First-principles data

We ran HSE06 on r²SCAN geometries on GaP:B (F-43m, N_B = 7.7×10²⁰ cm⁻³, 3.12% of Ga sites) (periodic dopants in the neutral charge state, lattice vectors of the r2SCAN-relaxed undoped host, spin-orbit effects omitted) (remark: not checked against measurements) and found that its free-carrier-to-dopant ratio n_free/N_dop (carriers in host bands) is 0.00, its computed E_C − E_V of the undoped host is 2.262 eV and its computed E_g between filled and empty bands (doped supercell, sampled k-points) is 2.228 eV.
When a V_N–Cl pair near the SiO2/GaN(1-100) heterointerface (at a depth of 0.5 Å in the GaN from interface 1) is calculated with DFT-HSE06 (remark: one site in one model; its depth differs with its charge), the net magnetic moment (spin only) in charge state 0 is 0.00 μB, the shortest bond length of the Cl atom, to Si, charge state 0 is 2.120 angstrom and the intrinsic atomic orbital (IAO) partial charge of Cl in charge state 0 is -0.11 e.
When CH2CHCH2* dissociation to CH2CHCH* + H* on the TiN(100) surface exposing both N and Ti is calculated with harmonic transition-state theory on rev-vdW-DF2 (remark: this method missed its lab check on barriers), the log10 of the rate constant of the forward reaction in s⁻¹ at 200 °C is -6.2, the log10 of the rate constant of the forward reaction in s⁻¹ at 300 °C is -2.9, the log10 of the rate constant of the forward reaction in s⁻¹ at 400 °C is -0.6 and the log10 of the reverse rate coefficient in s⁻¹ per surface site at 300 °C, for unit coverages of the reacting species is 10.0.
We ran DFT-r2SCAN on a Zn atom (bonded to 4 O at 1.94 to 2.14 Å) (the higher in coupling of 2 such) in amorphous oxide with a metal composition of In:Ga:Zn = 1:1:2 (melt-quench model no. 7, without defects) (remark: such values missed their lab check; a learned potential made the glass) and found that its C_Q (e²qQ/h) of ⁶⁷Zn is 24.8 MHz and its quadrupolar asymmetry parameter η_Q is 0.41.
When the band of the torsion of OH bonded to Si (one mode per cell) at the reacting site after the step B-O-H* + HfCl4 → B-O-HfCl3* + HCl (earlier: BCl3 binds at O-H and loses Cl as HCl, then H2O replaces the grafted group's Cl with OH, releasing HCl (twice)) on α-cristobalite SiO2(101) with 4.9 single silanols per nm² (1.6 nm² cell) is calculated with r²SCAN+rVV10 (remark: the product may have lower forms), the participation of the named motion in the band is 68 %.
We ran DFT-r2SCAN on a Ge dangling bond backed by two Ge atoms and one Si atom near the interface of SiO2 on Si0.25Ge0.75(001) at its own lattice constant (0.5 Å into the Si0.25Ge0.75 from interface 2, total charge 0, reaction: Ge-H → H in one of that atom's back bonds) (remark: one path at one site in one model; the products have a lower arrangement; only H's modes are counted; the same calculation in HSE06 missed its lab check) and found that its zero-point energy of the transition state minus that of the reactant state, with hydrogen is -0.057 eV, its ΔE_ZPE‡ (forward, D) is -0.040 eV, its ΔZPE‡_rev (H) is -0.022 eV, its ΔZPE of the reverse barrier with deuterium is -0.015 eV, its ZPE correction to the reaction energy (H) is -0.035 eV and its reaction ZPE change, products minus reactants, with D is -0.025 eV.
When the aqueous cleavage of the Si-Si bond of SiH2-Si on an edge of a ten-atom cage cut from silicon and capped with H, as on a (100) face (a cluster model of silicon) by acid hydrolysis with H3O⁺ (3 further explicit waters, etchant at 1 mol/L, direct path with no adduct) is calculated with r²SCAN-D4/SMD//B3LYP-D4 (remark: this method missed its lab check; the change with temperature is unreliable; probably too high, as the hydronium must stay beside the bond), the decadic logarithm of the Eyring–Polanyi rate per bond in s⁻¹ at 80 °C with etchant at 1 mol dm⁻³ is -13.3 and the decadic logarithm of the Eyring–Polanyi rate per bond in s⁻¹ at 160 °C with etchant at 1 mol dm⁻³ is -10.3.
When a Ga atom (bonded to 4 O; 3.24 Å from the defect) at interstitial H (charge -1; as H on metal; nearest metals Zn at 1.6 Å, Zn at 1.7 Å, Zn at 2.8 Å, Ga at 3.0 Å and Zn at 3.1 Å) in amorphous gallium zinc oxide with an atomic Ga:Zn ratio of 2:1 is calculated with HSE06 on r²SCAN geometries (remark: such values missed their lab check; a learned potential made the glass; usually not the lowest form at this charge), the ⁷¹Ga quadrupole coupling C_Q (eQV_zz/h) is 18.6 MHz.
We ran DD-PBE0 on HSE06 geometries on vanadium (V, which isn't a vacancy) on Si's site next to a vacancy of C in 4H-SiC (P63mc) (4H polytype, charge +1, spin 1, on the hexagonal site of C and the hexagonal site of Si, about C3v symmetry, nucleus: Si with 3 C at 1.86 Å, 2.95 Å from the atom with the most spin, mean of 3 alike) and found that its spin-up minus spin-down electron count in the atom's Voronoi cell is 0.047 electrons.
We ran DFT-PBEsol on the band of the antisymmetric C-H stretch of CH3 bonded to Si (6 modes per cell) at the reacting site after the step O-H* + SiMe3(NMe2) → O-SiMe3* + HNMe2 on (10-10) surface of AlN with one OH group bonded to each outermost aluminum and one hydrogen atom to each outermost nitrogen (simulation cell of 0.9 nm²) (remark: not checked against measurements; the product may have lower forms) and found that its integrated IR absorption intensity per cell, polarised along the surface normal is 11 km/mol.
When SiH3SiHSiH3 adsorbed on Si-terminated C54-TiSi2(111) precovered with 3.9 (Cp) per nm² (A = 1.82 nm²) is calculated with rev-vdW-DF2 (remark: this method missed its lab check on clean surfaces; the layer rearranges into a higher form than its reference, and a lower one may exist; the layer has a lower arrangement that the search missed; the clean surface's cell may differ in width), the ΔE_ads relative to the clean surface (positive = weaker adsorption) is 1.42 eV.
We ran r²SCAN+rVV10 on the removal of one surface atom as PdCl2(g) on bare Pd(100) following chlorine adsorption, 3.3 × 10¹⁴ cm⁻² Cl added (cell area 1.21 nm²) (remark: not checked against measurements; an upper bound; its electronic state is in doubt; r2SCAN+rVV10's magnetism here may be an artefact) and found that its removal energy of the most easily removed site found, with surface species providing any ligands is 6.37 eV.
We ran PBE0-D3(BJ) on r²SCAN+rVV10 geometries on the reaction Si-O + HCl → Si-Cl + H-O of one molecule with one Si-O bond in borophosphosilicate glass (BPSG) with 3 B and 2 P atoms per 14 Si atoms (Si28B6P4O75 cell) (representative scissile bond of 1.61 Å, attacked Si center 4-fold coordinated by O, departing O 2-fold by Si with a bond angle of 150°) (remark: not checked against measurements; the glass is a bond-switching model) and found that its insertion energy of the intact molecule from the gas phase to a site beside the bond in the empty glass is -0.35 eV.
We ran PBEsol on HSE06 geometries on the F-W pair (F_{O}–W_{Hf}) in ordered Hf0.5Zr0.5O2 (Pc) (polar orthorhombic phase, Hf and Zr in alternate (001) planes, charge 0, spin 3/2, on the O site with 2 Hf and 1 Zr at a mean 2.11 Å, about C1 symmetry, nucleus: O with 2 Zr at 2.12 to 2.25 Å, 1 W at 2.16 Å and 1 Hf at 2.23 Å, 2.16 Å from the atom with the most spin) and found that its ¹⁷O Fermi contact term is -1.88 MHz, its axial component of the ¹⁷O hyperfine tensor, (A∥ − A_iso)/2 is 1.68 MHz, its ¹⁷O NQCC is -1.57 MHz and its spin-up minus spin-down electron count in the atom's Voronoi cell is 0.089 electrons.
We ran DFT-r2SCAN on a Be dopant on a Ge site in rutile GeO2 and found that its N_unpaired (q = 0) is 0.0, its N_unpaired (q = -1) is 1, its N_unpaired (q = -2) is 0.0 and its Be local moment for q = -1 (PAW sphere) is -0.01 μB.
We ran HSE06 on r²SCAN geometries on an O atom (bonded to 2 Ga and 1 Zn; 2.25 Å from the defect) at interstitial H (charge +1; as a hydroxyl; nearest metals Ga at 2.4 Å, Zn at 2.6 Å, In at 3.0 Å, Ga at 3.1 Å and Zn at 3.3 Å) in amorphous In-Ga-Zn oxide (In:Ga:Zn = 1:3:2) (remark: such values missed their lab check; a learned potential made the glass) and found that its ¹⁷O C_Q is 5.85 MHz.
We ran ωB97M-V/SMD//B3LYP-D4 on the aqueous cleavage of the Ge-Ge bond of GeH2-Ge on an edge of a ten-atom cage cut from germanium and capped with H, as on a (100) face (a cluster model of germanium) by water (3 additional explicit water molecules, pure water, direct pathway without an adduct) (remark: this method missed its lab check; rough, as its top isn't a saddle; ωB97M-V's barriers for Ge and SiGe are far above those from measured etch rates) and found that its gas-phase electronic energy term in the Gibbs free energy barrier ΔG‡ at 25 °C is 216.6 kJ mol⁻¹, its continuum solvation component of the Gibbs free energy barrier at 25 °C is -89.9 kJ mol⁻¹, its contribution of the zero-point energy change to the free energy of activation at 25 °C is -2.7 kJ mol⁻¹, its thermal enthalpy correction to ΔG‡ (excluding ZPE) at 25 °C is 2.5 kJ mol⁻¹ and its contribution of the entropy of activation to ΔG‡ at 25 °C (−TΔS‡) is 38.1 kJ mol⁻¹.
When cubic GaSb (F-43m) (pure shear stress on the (111) plane in the [-1-12] direction) is calculated with RPBE (remark: not checked against measurements), the critical engineering shear strain at the stress peak is 26.2 %.
When the band of the Mo-F stretch of F bonded to Mo and W (4 modes per cell) at the reacting site before the step WF5* → WF4* + F* (earlier: WF6 dissociates at its bond to F) on clean Mo(110) (simulation cell of 1.1 nm²) is calculated with rev-vdW-DF2, the average length of the stretching bonds is 2.214 angstrom.
When H_O (one H on an O site) in amorphous In-Al-Zn oxide with In:Al:Zn = 3:1:2 (averaged over sites) is calculated with DFT-r2SCAN (remark: a learned potential made the glass; not checked against measurements), the ΔE_r per H, empty vacancy (charge 0) + H2(g) → filled vacancy (charge +1), Fermi level at the conduction-band minimum, negative = exothermic is -0.77 eV and the ΔE_r per H, empty vacancy (charge +2) + H2(g) → filled vacancy (charge +1), Fermi level at the conduction-band minimum, negative = exothermic is -0.01 eV.
When an O atom (bonded to 1 H at 0.97 Å and 2 Hf at 2.18 to 2.25 Å; bonded to the added H; 1.1 Å into the amorphous HfO2 from the interface) at an O vacancy with added 2 H (charge +4; 0.3 Å into the amorphous In3GaZn2O8 from the interface) in a stack of amorphous HfO2 on an amorphous In3GaZn2O8 substrate is calculated with HSE06 ΔSCF (remark: atoms' shifts narrowly missed their lab check; one small model of the interface; includes a wider rearrangement of the stack; the passivant doesn't stay bonded at the defect), the O 1s CLS vs. mean BE inside defect-free a-HfO2 is 1.99 eV.
When an isolated Pd adatom on single-layer hexagonal BN is calculated with DFT-PBEsol (remark: the same calculation in r2SCAN+rVV10 missed its lab check on barriers), the hopping diffusion barrier E_hop along the lowest-barrier direction is 0.230 eV.
We ran PBEsol ΔSCF on r²SCAN+rVV10 geometries on a Ti atom (bonded to 4 F, and to Ru of the surface) of intact adsorbed TiF4 on clean Ru(0001) (areal coverage of 0.99 per square nanometer) (remark: its lab check passed, but had no case like this; its calibration, in a metal, may not carry over; less sure for a transition metal in a compound) and found that its Ti 2p3/2 core-level binding energy relative to E_F (calibrated against one experimental peak) is 455.69 eV.
When RhCl3 adsorbed on Rh(111) precovered with 9.9 O per nm² (1.01 nm² cell) is calculated with RPBE//rev-vdW-DF2 (remark: the same calculation in rev-vdW-DF2 missed its lab check on clean surfaces; the layer rearranges into a higher form than its reference, and a lower one may exist; the search may have missed a lower arrangement of the layer), the E_ads (negative if bound) is -0.53 eV.